Simulation summary

A substitutional N impurity at the O site (N$_\text{O}$) in low quartz (silica) (charge -1, C1 symmetry, local vibrational mode: the only one, an asymmetric Si-N-Si stretch) was studied in r2SCAN, where its share of the mode's kinetic energy (on the defect's N) equals 0.73, its share of the mode's kinetic energy (on a Si 1.61 Å from the defect's N, the higher in share of 2 such) equals 0.09, its share of the mode's kinetic energy (on a Si 1.61 Å from the defect's N, the lower in share of 2 such) equals 0.09 and its angle of the motion from the c axis (for the defect's N) equals 54 degrees. Within HISS, N occupying the oxygen site in underdense a-InGaZnO$_4$ (ρ = 5.24 g cm⁻³) (parent site O, CN = 3: Ga (1.83 Å), Zn (1.98 Å), In (2.05 Å)) (remark: a learned potential made the glass; not checked against measurements, and a related check on crystals missed; a single hole may be bound too weakly; one site in one model) is found to have an effective correlation energy U of 1.48 eV. Within transition-state theory on r2SCAN+rVV10, the reaction AlMe2(OiPr) → C5H12AlO* + H* (by C-H scission; AlMe2(OiPr) = isopropoxodimethylaluminium) at a full inhibitor layer of butanethiol (bound by BuSH → C4H9S* + ½ H2; 6.1 per nm²), less one molecule per cell, on Cu (111), bare (cell footprint 1.48 nm², gas pressure set to 10 Pa) (remark: not checked against measurements; an unconfirmed saddle; the inhibitors move aside, over an unknown barrier; with estimated vibrations) is found to have a log10 of the prefactor of the reaction from the adsorbed state in s⁻¹ (250 °C) of 13.3 and a log10 of the rate constant of the reaction from the adsorbed state in s⁻¹ (250 °C) of -0.3. the reaction Ir(cod)(Cp)* → Ir(cyclo[CCH2CH2CHCHCH2CH2CH])(Cp)* + H* on Ir(211) (cod: 1,5-cyclooctadiene) was studied in optB88-vdW//rev-vdW-DF2 (remark: the same calculation in rev-vdW-DF2 missed its lab check), where its activation barrier from the adsorbed reactant equals 0.40 eV and its energy of the transition state relative to the gas-phase reactant equals -1.84 eV.